{"compound": "Pb3Y (111)", "space_group": "Pm-3m, No. 221", "system": "film 17.0 angstroms in thickness", "method": "LDA", "remark": "doubtful: it includes the strain energy of another functional's geometry", "specific surface energy [J m⁻²]": 0.6}
{"compound": "2H-NbLiS2 (11-20)", "space_group": "P63/mmc, No. 194", "system": "film 6.7 angstroms in thickness", "method": "PET-OMat-S (machine-learned potential)", "specific surface energy [J m⁻²]": 1.3}
{"compound": "SrGa4", "space_group": "I4/mmm", "system": "(100) surface, 4.4 Å film", "method": "PBE+D3(BJ)", "remark": "doubtful: it includes the strain energy of another functional's geometry", "specific surface energy [J m⁻²]": 0.9}
{"compound": "In2AgNiPd (11-20)", "space_group": "P3m1, No. 156", "system": "film 6.5 angstroms in thickness", "method": "PW91", "remark": "doubtful: it includes the strain energy of another functional's geometry", "specific surface energy [J m⁻²]": 1.0}